Computed values

[transition-state theory on PBEsol with r²SCAN+rVV10's prefactor] Mo/Mo(110), single adatom (remark: the same calculation in r2SCAN+rVV10 missed its lab check on barriers): single-path hopping rate in the most favourable direction at 25 °C = 170 s⁻¹, single-path hopping rate in the most favourable direction at 100 °C = 18000 s⁻¹, single-path hopping rate in the most favourable direction at 250 °C = 3.6e+06 s⁻¹, single-path hopping rate in the most favourable direction at 400 °C = 6.7e+07 s⁻¹
[transition-state theory on PBEsol with r²SCAN+rVV10's prefactor] Mo monomer on W(100) (remark: the same calculation in r2SCAN+rVV10 missed its lab check on barriers): single-path hopping rate in the most favourable direction at 25 °C = 1.6e-19 s⁻¹, single-path hopping rate in the most favourable direction at 100 °C = 3.3e-13 s⁻¹, single-path hopping rate in the most favourable direction at 250 °C = 5.4e-06 s⁻¹, single-path hopping rate in the most favourable direction at 400 °C = 0.054 s⁻¹
[transition-state theory on r²SCAN+rVV10] lone In adatom on H/Si(111) with every first-layer Si atom bearing one H (remark: this method missed its lab check on barriers; a lower site between the capping atoms may have been missed): single-path hopping rate in the most favourable direction at 25 °C = 2.6e+10 s⁻¹
[transition-state theory on r²SCAN+rVV10 with rev-vdW-DF2's prefactor] isolated Cu atom adsorbed on the bare Ta termination of θ-TaN(0001) (remark: this method missed its lab check on barriers; the slab's magnetism may be an artefact): single-path hopping rate in the most favourable direction at 25 °C = 1.8e+09 s⁻¹, single-path hopping rate in the most favourable direction at 100 °C = 7.4e+09 s⁻¹, single-path hopping rate in the most favourable direction at 250 °C = 3.7e+10 s⁻¹, single-path hopping rate in the most favourable direction at 400 °C = 9e+10 s⁻¹